## Ti impurity at the Σ7 (321)[-111] symmetric tilt grain boundary of face-centered cubic Rh, substituting for Rh 1.4 Å from the boundary plane, one solute atom per 0.81 nm²
DFT (r2SCAN) results
remark: this method missed its lab check
dopant or impurity segregation energy, bulk Rh substitutional site as zero (negative if trapped): 0.29 eV